Computed values

- C_i at the fcc Cu asymmetric Σ75 (3 4̄ 0)/(2 1̄1 10) GB (52.2° misorientation), site at rank 10 of 70 in descending stability according to a machine-learned interatomic potential, solute atoms per area 1.04 nm⁻²: PBEsol + Landauer transport (remark: the same calculation in r2SCAN missed its lab check on pure metals' clean boundaries) solute contribution to the specific grain boundary resistance 0.052 fΩ m², resistance-area product 0.248 fΩ m², R̄ 22.4 %, Landauer conductance per unit cross-sectional area 0.9066 ×10¹⁵ S/m²
- F at the Σ7(321)[1̄11] symmetric tilt GB in bcc Mo, interstitial, 2.69 solute atoms/nm²: LAK + Landauer transport (remark: the same calculation in r2SCAN missed its lab check on pure metals' clean boundaries; may not be converged) solute contribution to the specific grain boundary resistance 0.258 fΩ m², resistance-area product 1.06 fΩ m², R̄ 54.8 %, Landauer conductance per unit cross-sectional area 0.5170 ×10¹⁵ S/m²